Relaxed structures from a DFT study of the aqueous equilibrium [Ba(C2H4NO2)(H2O)8]⁺ ⇌ [Ba(C2H4NO2)(OH)(H2O)6] + H2O + H⁺; ligand, in any protonation state: glycinate

They can include metastable forms and fragments. Learned potentials proposed many of the starting structures.

A dissolved species (1 Ba, 2 C, 20 H, 1 N and 10 O atoms, charge +1, singlet), relaxed in B3LYP-D4 in a continuum of water:
34
pbc="F F F"
Ba 0.783 0.472 0.36
N -2.849 -0.683 -2.263
C -3.294 -1.177 -0.959
C -2.61 -0.464 0.205
O -1.985 0.608 -0.018
O -2.694 -1.014 1.345
H -3.276 -1.239 -3.007
H -3.164 0.279 -2.406
H -4.386 -1.08 -0.802
H -3.059 -2.249 -0.88
O -0.055 -2.238 0.864
O 2.768 -1.3 -0.604
O 2.447 -0.011 2.589
O 0.323 3.068 1.36
O -0.781 0.302 2.803
O 0.632 2.036 -2.082
O -0.139 -0.57 -2.217
O 3.195 1.931 0.038
H 0.434 -2.758 1.52
H -0.964 -2.185 1.212
H 3.572 -0.988 -1.048
H 2.552 -2.138 -1.041
H 3.312 -0.447 2.537
H 2.082 -0.282 3.445
H -0.2 3.233 2.159
H 0.953 3.803 1.317
H -1.555 -0.18 2.411
H -0.459 -0.27 3.515
H 0.388 1.184 -2.506
H 1.413 2.352 -2.561
H -1.149 -0.657 -2.3
H 0.242 -1.293 -2.736
H 3.539 2.197 -0.829
H 3.984 1.757 0.574

A dissolved species (1 Ba, 2 C, 20 H, 1 N and 10 O atoms, charge +1, singlet), relaxed in B3LYP-D4 in a continuum of water:
34
pbc="F F F"
Ba -0.967 0.67 0.37
N 1.102 -2.747 -1.582
C 1.092 -3.278 -0.196
C -0.095 -2.743 0.604
O -0.939 -2.032 -0.006
O -0.13 -3.037 1.825
H 0.259 -3.035 -2.095
H 1.914 -3.101 -2.103
H 1.052 -4.375 -0.238
H 2.029 -2.982 0.294
O -1.314 -0.731 2.792
O 0.957 0.048 -1.783
O 1.712 -0.117 1.126
O 0.58 2.721 1.691
O 2.022 2.013 -0.437
O -3.127 2.013 1.508
O -0.326 2.956 -1.286
O -2.879 0.213 -1.599
H 1.131 -1.695 -1.61
H -0.934 -1.626 2.608
H -0.924 -0.453 3.635
H 1.524 0.799 -1.411
H 0.732 0.306 -2.689
H 1.967 0.019 2.05
H 2.074 0.669 0.628
H 0.259 3.633 1.651
H 1.261 2.645 0.961
H 2.879 2.399 -0.666
H -3.569 2.784 1.117
H -3.269 2.103 2.464
H -0.447 2.881 -2.244
H 0.643 2.767 -1.123
H -3.401 0.876 -2.075
H -2.866 -0.563 -2.181

A dissolved species (1 Ba, 2 C, 16 H, 1 N and 8 O atoms, charge +1, singlet), relaxed in B3LYP-D4 in a continuum of water:
28
pbc="F F F"
Ba -0.96 0.194 -0.434
N 3.423 -0.124 0.313
C 3.046 -0.501 1.678
C 1.617 -0.089 2.033
O 1.037 0.767 1.304
O 1.089 -0.636 3.041
H 3.471 0.894 0.226
H 4.359 -0.476 0.105
H 3.707 -0.064 2.45
H 3.118 -1.594 1.782
O -1.58 2.751 0.466
O -3.679 0.549 -0.948
O -0.755 1.346 -2.962
O -1.914 -2.256 -1.345
O -1.475 -0.857 2.117
O 1.386 -0.961 -1.273
H -2.25 3.372 0.139
H -1.013 3.276 1.052
H -4.238 0.042 -1.558
H -4.227 1.298 -0.668
H -1.414 1.907 -3.401
H 0.023 1.371 -3.541
H -1.379 -3.06 -1.436
H -2.825 -2.571 -1.242
H -0.612 -0.813 2.605
H -1.865 -1.713 2.344
H 1.697 -1.376 -2.09
H 2.213 -0.677 -0.756

A dissolved species (1 Ba, 2 C, 18 H, 1 N and 9 O atoms, charge +1, singlet), relaxed in B3LYP-D4 in a continuum of water:
31
pbc="F F F"
Ba -0.238 -0.679 -0.703
N 0.525 2.689 1.673
C 0.398 1.966 2.941
C -0.312 0.612 2.815
O -0.851 0.311 1.708
O -0.331 -0.11 3.843
H -0.4 2.876 1.279
H 0.957 3.6 1.839
H -0.154 2.54 3.708
H 1.403 1.779 3.349
O -1.331 -1.32 -3.211
O -0.511 -3.388 -0.037
O 1.808 -1.258 -2.533
O -3.033 -0.945 -0.521
O 2.025 -1.445 0.946
O -0.964 1.856 -1.692
O 1.867 1.121 -0.024
H -0.871 -1.344 -4.064
H -2.275 -1.336 -3.435
H 0.029 -3.827 0.639
H -1.342 -3.887 -0.057
H 1.723 -1.766 -3.354
H 2.757 -1.25 -2.339
H -3.528 -0.894 0.312
H -3.626 -1.402 -1.136
H 2.371 -0.549 0.75
H 2.708 -2.058 0.636
H -1.81 2.035 -2.13
H -0.794 2.642 -1.15
H 1.406 1.791 0.597
H 2.395 1.64 -0.648

A dissolved species with 12 outer waters (1 Ba, 2 C, 44 H, 1 N and 22 O atoms, charge +1, singlet), relaxed in B3LYP-D4 in a continuum of water:
70
pbc="F F F"
Ba 0.049 0.581 -0.197
N -3.814 -0.898 -2.063
C -4.117 -1.16 -0.656
C -3.35 -0.246 0.294
O -2.736 0.749 -0.165
O -3.361 -0.562 1.528
H -4.326 -1.557 -2.652
H -4.135 0.036 -2.329
H -5.191 -1.052 -0.407
H -3.844 -2.198 -0.415
O -0.79 -2.018 0.921
O 1.811 -1.488 -1.237
O 2.085 0.241 1.843
O 0.499 3.262 0.919
O -1.147 0.721 2.494
O -0.536 2.279 -2.437
O -1.096 -0.946 -2.337
O 2.453 1.941 -1.241
H -0.126 -2.405 1.541
H -1.569 -1.82 1.468
H 2.289 -1.07 -1.991
H 1.304 -2.237 -1.627
H 2.625 -0.55 1.613
H 1.656 0.008 2.697
H -0.015 3.369 1.757
H 1.442 3.219 1.187
H -2.01 0.276 2.305
H -0.649 0.143 3.111
H -0.306 1.723 -3.215
H 0.088 3.035 -2.497
H -2.105 -0.966 -2.296
H -0.79 -1.874 -2.396
H 2.185 2.79 -1.665
H 2.964 2.205 -0.448
O 0.262 0.354 -4.328
H 1.194 0.262 -4.037
H -0.251 -0.211 -3.7
O -1.561 -4.284 -0.428
H -1.33 -3.484 0.107
H -1.332 -5.038 0.134
O 0.18 -3.444 -2.307
H -0.418 -3.925 -1.678
H 0.337 -4.037 -3.056
O -1.128 3.332 3.118
H -0.702 3.467 3.978
H -1.205 2.348 3.013
O -4.024 -3.069 2.384
H -3.819 -2.154 2.065
H -3.942 -3.016 3.348
O 2.869 0.125 -3.193
H 3.745 0.091 -3.603
H 2.899 0.852 -2.522
O 3.174 -2.132 0.97
H 2.774 -1.977 0.072
H 4.085 -2.43 0.828
O 0.635 -0.778 3.991
H 0.851 -0.777 4.935
H 0.813 -1.691 3.661
O 1.162 -3.036 2.553
H 1.175 -3.978 2.776
H 1.979 -2.856 2.024
O 3.198 2.64 1.362
H 3.931 2.954 1.911
H 2.939 1.749 1.708
O 0.372 5.651 -0.392
H 0.393 4.823 0.155
H 0.934 6.282 0.082
O 1.455 4.231 -2.412
H 1.13 4.895 -1.751
H 1.788 4.729 -3.173

A dissolved species with 12 outer waters (1 Ba, 2 C, 40 H, 1 N and 20 O atoms, charge +1, singlet), relaxed in B3LYP-D4 in a continuum of water:
64
pbc="F F F"
Ba -0.758 -0.57 0.632
N 3.588 -1.277 1.5
C 3.124 -1.925 2.729
C 1.666 -1.614 3.066
O 1.145 -0.552 2.601
O 1.045 -2.435 3.791
H 3.703 -0.272 1.642
H 4.511 -1.648 1.252
H 3.719 -1.648 3.621
H 3.216 -3.015 2.615
O -1.737 1.717 1.821
O -3.327 -0.152 -0.582
O -0.279 0.866 -1.736
O -1.454 -2.684 -1.121
O -1.413 -2.447 2.586
O 1.604 -1.726 -0.285
H -2.466 2.102 1.283
H -1.083 2.449 1.954
H -3.253 -0.185 -1.549
H -3.6 0.782 -0.384
H -0.857 1.65 -1.891
H -0.435 0.237 -2.476
H -0.858 -3.442 -0.913
H -2.379 -2.958 -0.925
H -0.601 -2.531 3.148
H -1.718 -3.352 2.425
H 1.884 -1.584 -1.218
H 2.408 -1.539 0.309
O -0.641 -1.34 -3.355
H -1.037 -1.919 -2.657
H -1.163 -1.477 -4.16
O 0.635 -4.283 -0.323
H 1.12 -3.419 -0.289
H 1.099 -4.811 -0.99
O -4.091 -2.833 -0.295
H -4.806 -3.091 -0.895
H -4.067 -1.852 -0.329
O 6.314 -2.658 0.847
H 6.149 -3.352 0.19
H 6.963 -2.078 0.419
O 0.213 3.621 2.108
H 0.251 4.013 1.209
H 0.982 2.998 2.115
O -1.712 3.223 -1.824
H -1.918 3.645 -2.672
H -0.967 3.748 -1.435
O 0.461 4.334 -0.608
H 1.138 3.636 -0.787
H 0.851 5.168 -0.909
O 2.015 2.089 -0.938
H 2.769 2.019 -1.542
H 1.287 1.557 -1.345
O 2.299 1.828 1.852
H 2.269 1.826 0.87
H 1.953 0.947 2.128
O 2.094 -1.35 -2.988
H 1.146 -1.405 -3.249
H 2.517 -2.112 -3.411
O -3.649 2.47 -0.022
H -4.463 3.022 0.028
H -3.058 2.87 -0.702
O -5.976 3.934 0.231
H -6.546 3.907 -0.555
H -5.828 4.88 0.389

A dissolved species (1 Ba, 2 C, 17 H, 1 N and 9 O atoms, singlet), relaxed in B3LYP-D4 in a continuum of water:
30
pbc="F F F"
Ba 0.278 0.734 -0.886
N -2.702 -0.919 2.081
C -1.485 -0.98 2.893
C -0.439 0.048 2.469
O -0.774 0.972 1.68
O 0.736 -0.107 2.924
H -3.198 -0.042 2.25
H -3.339 -1.668 2.36
H -1.67 -0.828 3.974
H -1.032 -1.978 2.79
O 1.578 2.752 -2.672
O -0.199 -0.607 -3.317
O -0.787 2.995 -1.722
O 2.218 1.361 1.126
O 1.344 -1.687 0.521
O 2.764 -0.522 -1.609
O -1.97 -0.863 -0.548
H 0.63 3.035 -2.411
H 1.559 2.604 -3.628
H 0.422 -0.564 -4.061
H -1.076 -0.642 -3.73
H -1.114 3.852 -1.418
H 1.807 0.88 1.89
H 3.115 1.003 1.048
H 0.88 -2.538 0.494
H 1.357 -1.434 1.464
H 2.935 -0.979 -2.446
H 2.634 -1.229 -0.949
H -2.178 -1.707 -0.975
H -2.293 -0.943 0.409

A dissolved species (1 Ba, 2 C, 17 H, 1 N and 9 O atoms, singlet), relaxed in B3LYP-D4 in a continuum of water:
30
pbc="F F F"
Ba 0.275 0.686 -0.88
N -2.49 -0.987 2.294
C -1.218 -1.012 3.018
C -0.228 0.037 2.516
O -0.636 0.938 1.732
O 0.974 -0.077 2.903
H -2.997 -0.122 2.496
H -3.086 -1.75 2.621
H -1.328 -0.858 4.108
H -0.748 -1.999 2.886
O 0.46 -1.295 -2.931
O 0.067 3.139 -1.768
O 2.313 1.421 1.027
O -1.631 1.666 -2.999
O 1.518 -1.586 0.397
O 2.744 0.344 -2.297
O -1.958 -0.927 -0.385
H 1.352 -1.06 -3.24
H -0.093 -1.303 -3.727
H 0.218 4.074 -1.959
H 1.952 0.935 1.812
H 3.213 1.082 0.908
H -1.062 2.423 -2.616
H -2.539 1.849 -2.717
H 1.115 -2.466 0.34
H 1.561 -1.392 1.351
H 3.521 -0.026 -1.849
H 3.095 1.06 -2.849
H -2.16 -1.784 -0.787
H -2.203 -1.011 0.594

A dissolved species with 12 outer waters (1 Ba, 2 C, 41 H, 1 N and 21 O atoms, singlet), relaxed in B3LYP-D4 in a continuum of water:
66
pbc="F F F"
Ba 0.426 0.39 0.372
N -3.136 -0.327 3.058
C -2.182 -0.864 4.03
C -0.734 -0.511 3.699
O -0.498 0.504 2.981
O 0.164 -1.271 4.162
H -3.209 0.688 3.146
H -4.067 -0.702 3.25
H -2.366 -0.513 5.064
H -2.266 -1.96 4.05
O 1.723 1.91 -2.051
O -0.062 -1.462 -1.758
O -0.769 2.259 -1.22
O 2.413 1.604 1.948
O 0.74 -2.268 1.529
O 2.966 -0.609 -0.51
O -2.199 -0.79 0.563
H 0.775 2.164 -1.852
H 1.683 1.456 -2.919
H 0.777 -1.659 -2.231
H -0.567 -0.863 -2.365
H -0.836 3.189 -1.481
H 2.601 0.92 2.638
H 3.245 1.672 1.425
H 0.085 -2.851 1.084
H 0.494 -2.227 2.474
H 2.901 -1 -1.409
H 3.277 -1.323 0.089
H -2.079 -1.752 0.445
H -2.577 -0.658 1.498
O 3.779 3.562 -1.517
H 3.001 3.014 -1.801
H 4.309 3.687 -2.318
O -3.973 0.214 -3.481
H -4.169 0.14 -2.514
H -4.203 -0.65 -3.853
O 3.429 -2.347 1.577
H 3.875 -3.205 1.622
H 2.459 -2.539 1.545
O -2.068 2.794 2.726
H -1.518 1.991 2.855
H -2.453 2.686 1.824
O -1.241 0.537 -3.191
H -2.205 0.431 -3.369
H -1.149 1.254 -2.489
O -3.059 2.569 0.147
H -3.634 1.815 -0.094
H -2.217 2.413 -0.374
O 4.59 1.531 0.208
H 4.405 2.276 -0.41
H 4.107 0.764 -0.176
O -4.315 0.18 -0.774
H -5.117 -0.203 -0.389
H -3.552 -0.273 -0.319
O 2.388 -1.567 -3.062
H 2.068 -0.884 -3.7
H 2.744 -2.295 -3.591
O 2.774 -0.505 3.699
H 3.112 -1.173 3.069
H 1.835 -0.772 3.869
O 1.178 0.464 -4.413
H 0.223 0.484 -4.152
H 1.227 0.809 -5.316
O -1.161 -3.336 -0.147
H -1.399 -4.204 -0.504
H -0.795 -2.806 -0.898

A dissolved species with 12 outer waters (1 Ba, 2 C, 43 H, 1 N and 22 O atoms, singlet), relaxed in B3LYP-D4 in a continuum of water:
69
pbc="F F F"
Ba 0.614 0.95 0.458
N -2.309 0.104 3.81
C -1.023 0.117 4.508
C -0.013 1.095 3.915
O -0.354 1.835 2.949
O 1.15 1.094 4.415
H -2.803 0.986 3.956
H -2.903 -0.625 4.209
H -1.108 0.352 5.585
H -0.569 -0.885 4.444
O 1.972 2.236 -1.704
O -0.237 -0.345 -1.917
O -1.115 2.795 -0.429
O 2.667 1.9 2.21
O 1.238 -1.591 1.674
O 2.955 -0.788 -0.225
O -1.81 -0.376 1.158
H 1.366 2.943 -2.025
H 2.023 1.589 -2.441
H 0.427 -0.173 -2.624
H -1.035 0.198 -2.145
H -1.69 3.181 0.25
H 2.233 1.727 3.078
H 3.431 1.283 2.185
H 0.492 -2.235 1.665
H 1.669 -1.605 2.559
H 3.102 -1.255 -1.079
H 2.439 -1.402 0.343
H -2.61 -0.345 0.592
H -2.085 -0.168 2.106
O -2.351 1.344 -2.157
H -1.927 1.956 -1.446
H -2.302 1.859 -2.99
O -0.041 4.04 -2.359
H -0.52 3.653 -1.524
H 0.067 4.99 -2.204
O -3.806 -0.457 -0.826
H -4.716 -0.168 -0.668
H -3.393 0.243 -1.398
O 1.893 0.157 -3.595
H 2.43 -0.647 -3.384
H 1.841 0.206 -4.561
O -1.059 -3.009 1.212
H -1.435 -2.094 1.241
H -0.902 -3.138 0.248
O 3.176 -2.05 -2.678
H 2.569 -2.838 -2.723
H 4.035 -2.352 -3.009
O -0.738 -2.992 -1.561
H -1.692 -3.08 -1.8
H -0.548 -2.027 -1.689
O -1.766 3.12 -4.278
H -1.101 3.518 -3.66
H -1.241 2.717 -4.985
O 4.51 -0.175 1.959
H 5.473 -0.143 1.867
H 4.153 -0.44 1.078
O 1.409 -4.1 -2.791
H 1.685 -4.865 -2.263
H 0.582 -3.768 -2.353
O -3.468 -2.95 -1.962
H -3.645 -2.05 -1.592
H -3.771 -2.908 -2.881
O -2.671 3.137 2.26
H -3.305 2.487 1.922
H -1.888 2.6 2.528
O 2.719 -1.167 3.958
H 2.198 -0.372 4.211
H 3.431 -0.828 3.377
